DFT results

crystal, space group, functional, mean atomic volume [Å³ per atom]
tetragonal BeGeS2Cl2, "I-42d, tetragonal", r2SCAN, 24
monoclinic LuZr2NbO8, "C2, monoclinic", r2SCAN, 12
trigonal Mg6Pd3Sn, "P-3m1, trigonal", r2SCAN, 20
tetragonal La2Zn5Si3, "P4mm, tetragonal", PBEsol, 18